r2SCAN meta-GGA run on interstitial H in loosely packed, low-density amorphous InGaZnO4 (4.75 g/cm³), charge: +1, species: hydroxyl, metal neighbors of O: Zn 2.11 Å, In 2.24 Å, Zn 2.25 Å, H to next O: 1.99 Å (remark: a learned potential made the glass; this method's wavenumbers just missed their lab check) finished: ν_O-H (harmonic) = 3565 cm^-1, d_O-H = 0.975 angstrom, H Bader charge = 0.59 e
r2SCAN meta-GGA run on hydrogen interstitial (H_i) in a-In-Ga-Zn-O with In:Ga:Zn = 3:1:1, charge +1 (hydroxyl), O–In bond lengths 2.20, 2.21 and 2.38 Å, H to next O 1.69 Å (remark: a learned potential made the glass; this method's wavenumbers just missed their lab check) finished: ν_O-H (harmonic) = 2904 cm^-1, d_O-H = 1.009 angstrom, H Bader charge = 0.63 e
r2SCAN meta-GGA run on interstitial H in non-crystalline Ga-Zn oxide of metal ratio Ga:Zn = 5:1, q = +1, hydroxyl site: O coordinated by Ga (1.96 Å), Ga (1.97 Å), next O 1.61 Å away from H (remark: a learned potential made the glass; this method's wavenumbers just missed their lab check) finished: ν_O-H (harmonic) = 2925 cm^-1, d_O-H = 1.005 angstrom, H Bader charge = 0.62 e
r2SCAN meta-GGA run on hydrogen interstitial (H_i) in a-In-Ga-Zn-O with In:Ga:Zn = 2:2:1, -1 charge state, OH with O bonded to Zn×2 (2.03/2.05 Å) and Ga (2.22 Å), d(H···O) = 2.09 Å to the next O (remark: a learned potential made the glass; this method's wavenumbers just missed their lab check) finished: ν_O-H (harmonic) = 3549 cm^-1, d_O-H = 0.976 angstrom, H Bader charge = 0.59 e
r2SCAN meta-GGA run on hydrogen interstitial (H_i) in a-In-Ga-Zn-O with In:Ga:Zn = 5:1:3, +1 charge state, OH with O bonded to Zn×2 (2.03/2.08 Å) and In (2.28 Å), d(H···O) = 1.71 Å to the next O (remark: a learned potential made the glass; this method's wavenumbers just missed their lab check) finished: ν_O-H (harmonic) = 3120 cm^-1, d_O-H = 0.996 angstrom, H Bader charge = 0.61 e
r2SCAN meta-GGA run on interstitial H in non-crystalline Ga-Zn oxide of metal ratio Ga:Zn = 1:1, hydroxyl on Ga and Zn (O–metal distances 1.88 and 1.99 Å in that order), charge -1, closest O to H outside the hydroxyl at 1.78 Å (remark: a learned potential made the glass; this method's wavenumbers just missed their lab check) finished: ν_O-H (harmonic) = 3300 cm^-1, d_O-H = 0.985 angstrom, H Bader charge = 0.61 e
r2SCAN meta-GGA run on H_i in a-In2O3, charge +1 (hydroxyl), O–In bond lengths 2.10, 2.27 and 2.48 Å, H to next O 2.02 Å (remark: a learned potential made the glass; this method's wavenumbers just missed their lab check) finished: ν_O-H (harmonic) = 3582 cm^-1, d_O-H = 0.973 angstrom, H Bader charge = 0.57 e
r2SCAN meta-GGA run on interstitial H in non-crystalline Ga-Zn oxide of metal ratio Ga:Zn = 2:1, charge: -1, species: hydroxyl, metal neighbors of O: Ga 2.00 Å, Zn 2.01 Å, Ga 2.19 Å, H to next O: 1.65 Å (remark: a learned potential made the glass; this method's wavenumbers just missed their lab check) finished: ν_O-H (harmonic) = 2883 cm^-1, d_O-H = 1.008 angstrom, H Bader charge = 0.63 e